Relaxed structures from a DFT study of interstitial H in amorphous Sn-Zn oxide (Sn:Zn = 1:1)

They can include metastable forms and reference structures, such as a clean host or a free molecule. Learned potentials proposed many of the starting structures, and made any amorphous part.

A periodic cell (HO93Sn31Zn31, charge -1), relaxed in r2SCAN:
156
Lattice="12.3916 0 0 0 12.3916 0 0 0 12.3916" pbc="T T T"
O 8.984 4.584 0.119
O 12.306 7.165 0.286
O 2.397 5.215 0.462
Zn 0.271 9.446 0.548
Zn 4.37 5.421 0.641
O 3.6 10.848 0.733
Sn 7.91 12.109 0.722
O 5.792 8.915 0.831
O 8.519 10.15 0.81
O 0.47 11.552 0.791
O 7.757 1.82 0.957
Sn 12.206 2.797 1.086
O 7.416 7 1.243
O 1.799 2.336 1.285
Zn 5.957 2.611 1.304
O 2.628 8.111 1.309
O 10.359 2.181 1.435
O 6.357 11.632 1.837
O 4.521 1.431 1.904
O 6.453 4.403 1.924
Sn 8.265 5.263 1.857
O 10.161 6.139 1.863
Zn 1.696 4.758 2.22
O 11.623 9.031 2.189
Zn 9.661 9.628 2.199
Sn 4.454 11.793 2.241
O 4.533 6.42 2.334
Zn 11.806 6.947 2.503
Sn 6.122 7.838 2.614
Zn 0.756 12.146 2.595
O 8.868 12.327 2.59
O 12.319 3.892 2.783
Sn 8.91 1.963 2.854
O 2.661 12.288 2.94
Sn 2.879 1.966 3.056
O 3.218 3.947 3.138
O 1.23 6.43 3.074
Sn 2.905 7.573 3.238
O 7.792 8.915 3.17
O 8.833 3.965 3.281
Zn 5.333 4.921 3.429
O 4.535 8.765 3.471
Zn 7.024 12.087 3.696
O 6.999 1.686 3.768
O 1.011 1.568 3.896
O 6.619 6.438 4.047
O 10.063 10.133 4.05
O 5.106 11.332 4.112
O 12.28 11.474 4.141
O 10.409 1.691 4.223
Sn 12.031 9.422 4.154
O 1.682 8.973 4.305
O 11.62 7.362 4.497
Sn 12.05 2.957 4.609
Zn 10.355 12.141 4.604
O 3.923 1.744 4.815
O 3.052 6.47 5.019
Sn 8.323 9.571 4.962
Zn 3.13 4.415 5.072
Zn 4.937 9.661 5.128
O 5.145 4.09 5.156
Zn 8.812 4.266 5.18
Zn 0.862 6.262 5.151
O 7.854 11.434 5.304
Sn 5.918 2.272 5.396
O 1.138 4.251 5.436
Zn 3.934 12.285 5.365
Zn 0.922 0.19 5.545
O 10.742 4.218 5.599
O 6.604 8.814 5.758
Zn 10.356 7.085 5.865
O 2.403 11.383 5.91
O 8.56 6.072 6.019
Sn 6.721 6.844 6.036
O 7.758 2.928 6.111
O 12.166 9.537 6.165
O 5.612 0.461 6.378
O 0.041 1.883 6.372
O 9.443 8.769 6.376
Sn 1.768 9.525 6.38
O 3.758 8.973 6.53
O 10.373 11.975 6.573
O 5.126 6.058 6.82
O 1.387 7.43 6.979
Sn 3.331 6.905 7.064
Zn 7.097 11.755 7.103
Zn 1.422 3.278 7.28
O 2.856 4.91 7.519
O 10.961 6.252 7.536
O 0.348 11.79 7.506
Sn 10.778 4.228 7.612
Zn 4.733 4.311 7.647
Sn 10.644 10.142 7.553
O 5.729 2.725 7.682
Sn 11.326 0.862 7.843
O 9.956 2.359 7.782
Zn 4.544 1.139 7.896
O 2.756 1.957 7.97
Sn 7.834 2.629 8.107
Zn 8.941 6.502 8.079
O 6.948 7.242 8.139
H 1.097 11.62 8.09
O 5.944 10.237 8.204
O 8.459 10.713 8.174
O 8.804 4.563 8.352
O 2.088 9.89 8.392
O 7.643 0.704 8.549
O 0.107 4.208 8.553
Zn 0.197 6.681 8.668
Sn 4.056 9.932 8.714
O 4.103 7.786 8.831
Sn 7.48 9.09 8.883
O 9.221 8.087 9.011
O 3.934 12.082 9.013
O 0.176 1.6 9.224
O 10.526 12.224 9.527
Zn 2.554 4.645 9.583
O 4.587 4.927 9.587
Sn 2.105 1.138 9.699
O 12.103 8.286 9.676
Sn 5.453 6.732 9.947
Zn 0.999 9.708 9.983
Sn 8.521 11.948 9.963
O 7.356 3.028 10.056
O 1.558 6.207 10.053
Zn 12.077 3.204 10.397
O 10.275 5.835 10.373
O 2.034 3.044 10.524
O 10.03 3.018 10.519
Sn 8.701 4.553 10.468
Sn 10.366 8.783 10.461
O 1.115 11.754 10.484
O 6.57 8.329 10.579
O 8.557 9.965 10.609
Zn 5.774 3.852 10.749
O 4.356 10.075 10.7
O 6.94 5.593 10.754
Zn 4.916 12.02 10.83
O 6.862 12.099 11.263
O 3.341 0.816 11.379
Sn 11.617 12.162 11.354
O 11.394 10.162 11.523
O 4.176 7.029 11.621
O 1.863 8.927 11.561
O 9.48 0.15 11.809
O 12.176 1.592 11.858
Sn 1.774 6.856 11.914
O 9.541 7.808 12.019
Zn 9.41 2.226 12.123
Zn 3.029 2.744 12.182
O 12.021 4.332 12.212
O 4.777 3.593 12.339
Sn 10.73 5.917 12.311
Sn 7.655 8.596 12.277
Sn 3.918 8.999 12.346
Zn 2.169 11.893 12.277

A periodic cell (HO93Sn31Zn31, charge -1), relaxed in HSE06:
156
Lattice="12.3916 0 0 0 12.3916 0 0 0 12.3916" pbc="T T T"
O 8.973 4.596 0.108
O 12.295 7.156 0.291
O 2.381 5.25 0.465
Zn 0.237 9.465 0.546
Zn 4.348 5.439 0.639
O 3.615 10.837 0.738
Sn 7.907 12.109 0.709
O 5.801 8.884 0.836
O 8.497 10.145 0.812
O 0.471 11.547 0.779
O 7.756 1.813 0.96
Sn 12.196 2.801 1.085
O 1.782 2.349 1.289
Zn 5.957 2.623 1.297
O 7.442 7.002 1.271
O 2.656 8.101 1.309
O 10.357 2.191 1.44
Sn 8.274 5.249 1.846
O 10.161 6.122 1.849
O 6.348 11.659 1.813
O 4.506 1.444 1.892
O 6.47 4.405 1.939
Zn 1.688 4.758 2.224
O 11.616 9.039 2.204
Zn 9.644 9.65 2.215
Sn 4.455 11.816 2.224
O 4.543 6.415 2.342
Zn 11.798 6.96 2.502
Sn 6.132 7.829 2.624
Zn 0.767 12.129 2.589
O 8.856 12.329 2.567
Sn 8.911 1.955 2.849
O 12.318 3.868 2.789
O 2.667 12.303 2.916
Sn 2.87 1.969 3.054
O 3.2 3.938 3.142
O 1.234 6.439 3.07
Sn 2.911 7.566 3.235
O 7.786 8.922 3.191
O 8.828 3.954 3.272
Zn 5.357 4.932 3.448
O 4.543 8.735 3.475
Zn 7.021 12.089 3.685
O 7.015 1.686 3.788
O 1.022 1.568 3.913
O 6.616 6.455 4.068
O 10.066 10.138 4.062
O 5.096 11.322 4.081
O 12.286 11.461 4.131
O 10.415 1.687 4.205
Sn 12.032 9.42 4.163
O 1.678 8.958 4.304
O 11.618 7.373 4.5
Sn 12.054 2.947 4.613
Zn 10.378 12.144 4.622
O 3.938 1.737 4.788
O 3.045 6.47 5.016
Sn 8.33 9.58 4.971
Zn 3.123 4.418 5.065
Zn 0.874 6.271 5.145
Zn 4.944 9.647 5.117
O 5.141 4.07 5.16
Zn 8.807 4.261 5.176
O 7.838 11.426 5.3
Zn 3.934 12.283 5.333
Sn 5.92 2.265 5.401
O 1.127 4.245 5.439
Zn 0.923 0.176 5.551
O 10.737 4.192 5.602
O 6.619 8.818 5.759
Zn 10.355 7.092 5.872
O 2.412 11.365 5.898
O 8.553 6.077 6.023
Sn 6.732 6.864 6.048
O 7.746 2.934 6.125
O 12.187 9.55 6.162
O 5.606 0.467 6.373
O 0.026 1.883 6.375
O 9.451 8.781 6.371
Sn 1.782 9.517 6.374
O 3.757 8.961 6.521
O 10.384 11.975 6.588
O 5.132 6.076 6.795
O 1.406 7.436 6.982
Sn 3.34 6.907 7.057
Zn 7.097 11.76 7.107
Zn 1.41 3.275 7.286
O 2.868 4.918 7.516
O 10.958 6.237 7.533
O 0.359 11.815 7.504
Sn 10.769 4.22 7.602
Zn 4.756 4.329 7.635
Sn 10.661 10.144 7.563
O 5.728 2.723 7.683
Sn 11.325 0.866 7.848
O 9.956 2.358 7.79
Zn 4.534 1.134 7.897
O 2.737 1.933 7.99
Sn 7.833 2.628 8.109
Zn 8.944 6.498 8.087
O 6.948 7.252 8.141
H 1.105 11.625 8.079
O 5.94 10.2 8.212
O 8.439 10.718 8.189
O 8.815 4.554 8.354
O 2.102 9.884 8.386
O 0.083 4.197 8.549
O 7.66 0.712 8.557
Zn 0.187 6.682 8.683
Sn 4.06 9.924 8.723
O 4.117 7.783 8.82
Sn 7.486 9.091 8.893
O 9.211 8.084 9.025
O 3.965 12.052 9.007
O 0.164 1.601 9.236
O 10.522 12.247 9.533
Zn 2.571 4.663 9.591
O 4.601 4.955 9.574
Sn 2.082 1.156 9.715
O 12.095 8.268 9.72
Sn 5.461 6.749 9.948
O 7.35 3.047 10.038
Zn 1.004 9.69 9.976
Sn 8.528 11.943 9.958
O 1.556 6.211 10.072
Zn 12.046 3.206 10.399
O 10.262 5.823 10.384
O 2.048 3.048 10.524
O 10.01 3.019 10.527
Sn 8.697 4.55 10.465
Sn 10.356 8.803 10.452
O 1.106 11.765 10.473
O 6.591 8.329 10.589
O 8.568 9.972 10.607
Zn 5.772 3.878 10.742
O 6.947 5.604 10.733
O 4.347 10.052 10.708
Zn 4.924 12.002 10.808
O 6.876 12.101 11.252
Sn 11.616 12.167 11.337
O 3.327 0.804 11.358
O 11.381 10.18 11.508
O 4.192 7.041 11.612
O 1.859 8.924 11.579
O 9.476 0.141 11.805
O 12.154 1.584 11.872
Sn 1.753 6.873 11.921
O 9.541 7.818 12.004
Zn 9.41 2.211 12.127
Zn 3.037 2.724 12.186
O 11.998 4.327 12.221
O 4.775 3.608 12.334
Sn 10.722 5.918 12.306
Sn 7.662 8.581 12.288
Zn 2.175 11.856 12.257
Sn 3.931 8.988 12.358
